Zr3CoAs2 (Pnma, #62) / r2SCAN / energy of formation -1.0 eV/atom
B2 ScZn / r2SCAN / unscreened plasma energy of free electrons 4.76 eV / lowest plasmon 13.42 eV / sunlight absorbed by an opaque piece 49 % / daylight through a 10 nm film 29 % / mean interband ε2 from 800 to 2500 nm 8.6
BaAg2TiS4 (I222, #23) / r2SCAN / mean electron mass 1.10 m_e
BaZnCm2S5 (I4/mcm) / r2SCAN / electron density of states mass 0.69 m_e / effective density of conduction states at 300 K 1.4e+19 per cm³ / distance to the next conduction band of its spin 0.45 eV / hole mass 0.80 m_e / hole density of states mass 0.95 m_e / effective density of valence states at 300 K 2.3e+19 per cm³
Pa2SCl8 (C2/m, #12) / r2SCAN+rVV10 shifted to the HSE06 gap / refractive index at 589 nm (perpendicular to the ab plane) 1.96 / refractive index at 589 nm (along b) 2.03 / refractive index at 589 nm (along a) 2.49
La2CuAlS5 (Cmc21) / r2SCAN / hole mass (along b) 0.53 m_e / hole mass (along a) 1.8 m_e / hole mass (along c) 2.1 m_e
Sc3Rh2Si2 (Pbcm) / r2SCAN / energy of formation -1.0 eV/atom
La4NiGa3 (Pmm2, #25) / r2SCAN / interband ε2 (3 eV) 10 / interband ε2 (5 eV) 6.6